We ran HSE06 on Sc4MoIr3 (I4/mmm) (remark: doubtful) and found that its wavenumber of the lowest-lying optical phonon at the Brillouin zone centre (negative if imaginary) is -179.7 cm^-1.